Calculated properties

LaPdPb in P-62m, No. 189, relaxed using the r2SCAN functional; PBEsol + Boltzmann transport with a constant mean free path (remark: the same calculation in r2SCAN missed its lab check; so anisotropic that a polycrystal's value can lie far from the mean); ordinary weak-field Hall coefficient at 295 K (negative if electron-like) (field along a): 4.48 ×10⁻¹⁰ m³/C; ordinary weak-field Hall coefficient at 295 K (negative if electron-like) (field along c): -20.8 ×10⁻¹⁰ m³/C; ordinary weak-field Hall coefficient at 295 K (negative if electron-like) (averaged over directions): -3.94 ×10⁻¹⁰ m³/C
F/a-Al2O3 at 7.2 F atoms nm⁻², surface Al atom (bonded to 4 O; 2.7 Å below the surface's top heavy atom); r2SCAN ΔSCF on r2SCAN+rVV10 geometries (remark: its lab check passed, but had no case like this; one small patch, and a learned potential made the glass; the surface is metastable, as it has a lower form); core-level Al 2p3/2 binding-energy shift (relative to the substrate's own line): 0.35 eV; initial-state part of the Al 2p3/2 shift (relative to the substrate's own line): 0.13 eV; final-state (screening) part of the Al 2p3/2 shift (relative to the substrate's own line): 0.22 eV